First-principles data

formula	symmetry	functional	volume per atom [Å³/atom]
La2Pd5Pt3Al6	Pm	SevenNet-0 (machine-learned potential)	18.1
NbPd4	I4/m	r2SCAN meta-GGA	15.2
Sc3TiPd4	Fmmm	r2SCAN meta-GGA	17.4
SrInAlGe2	P3m1	r2SCAN meta-GGA	25.0
ZnCoTe2O6	P21/c	HSE06 hybrid DFT	12.2
ordered RuGe0.5Sn0.5	P4/mmm	MACE-MPA-0 (machine-learned potential)	15.2
ordered RuPdSb0.75As0.25	P-43m	r2SCAN+SOC	17.8
Ru2AuAl3	P4/mmm	SevenNet-0 (machine-learned potential)	14.4